- K6OS2 [P-3m1]: AM05 volume 27.0 Å³ per atom
- MoPd2 [I4/mmm]: SG4 density of states within about 0.4 eV of the Fermi level 0.744 states/eV per atom
- TiNi2Al2 [R3m, no. 160]: MACE-MPA-0 (machine-learned potential) energy of formation -0.30 eV per atom
- Co2Cu2NiAg [Cm, no. 8], (2+2) SL: EAM (force field) shear modulus (Hill average) 38.53 GPa, Young's modulus (Hill average) 104.9 GPa, Poisson's ratio (Hill average) 0.362, longitudinal speed of sound in a polycrystal 4.431 km/s, transverse speed of sound in a polycrystal 2.062 km/s, elastic Debye temperature 297.3 K
- RbCsKCu3P2 [R3m], 1 + 1 superlattice: PET-OMat-S+D3(BJ) (machine-learned potential) energy of formation -0.25 eV per atom
- D019 MoIr3: WC density of states within about 0.4 eV of the Fermi level 0.651 states/eV per atom
- ordered HgSe0.5S0.5 [P-4m2, no. 115], (1+1) SL: DFT (r2SCAN) bulk modulus 54 GPa
- ordered YSi0.5Ge0.5 [Amm2, no. 38], (3+3) SL: DFT (PBEsol) volume 21.5 Å³ per atom
- Gd3InO [Pm-3m, no. 221]: DFT (PBEsol) energy of formation -1.52 eV per atom
- HfFeIr2Co2AlGa [P-4m2, no. 115], (1+1) SL: MACE-MPA-0 (machine-learned potential) bulk modulus 211 GPa
- YCrO4 [I41/amd]: vdW-DF-cx density of states within about 0.4 eV of the Fermi level 0.415 states/eV per atom, spin polarisation near the Fermi level 92.52 %, largest spin moment on one atom 0.847 μB
- HoCsS2 [R-3m, no. 166]: PBEsol+SOC (remark: not the ground state) net moment 0.97 μB per atom
- NaLiTi2S4 [P2/m, no. 10], (1+1) SL: HISS volume 16.8 Å³ per atom
- TaNb2WGa2 [P4mm], 1 + 1 superlattice: DFT (PBEsol) energy of formation -0.13 eV per atom
- SnGeSeTe [R3m]: hybrid DFT (HSE06) volume 27.7 Å³ per atom
- NiTe, 2D slab: SevenNet-0 (machine-learned potential) (remark: doubtful: it includes the strain energy of another functional's geometry) energy of formation -0.17 eV per atom
- rock-salt HfN [Fm-3m, no. 225]: DFT (r2SCAN) energy of formation -1.88 eV per atom [lab value: formation enthalpy = -369.2 kJ/mol (298.15 K)]
- Fe3CoPd2 [P2/m, no. 10]: DFT (r2SCAN) (remark: doubtful: it includes the strain energy of another functional's geometry) energy of formation -0.09 eV per atom
- LaLuK2F8 [P4/mmm], 2 + 2 superlattice: SevenNet-l3i5 (machine-learned potential) volume 16.3 Å³ per atom
- Pb2H2O2ClBr [P3m1, no. 156]: DFT (PBEsol) energy of formation -1.14 eV per atom
- Fe2MnPt [P-6m2, no. 187]: PET-OMat-S (machine-learned potential) volume 12.7 Å³ per atom
- ReAlSi [P4/nmm, no. 129]: BLYP (remark: doubtful) hole mass (harmonic mean over directions) 0.305 m_e
- MnAsTe2 [R-3m, no. 166], (1+1) SL: PET-OMat-S (machine-learned potential) shear modulus (Hill average) 12.11 GPa, Young's modulus (Hill average) 33.66 GPa, Poisson's ratio (Hill average) 0.390, longitudinal speed of sound in a polycrystal 3.260 km/s, transverse speed of sound in a polycrystal 1.384 km/s, elastic Debye temperature 158.7 K
- TaNb [R-3m]: hybrid DFT (HSE06) calculated band gap 0.00 eV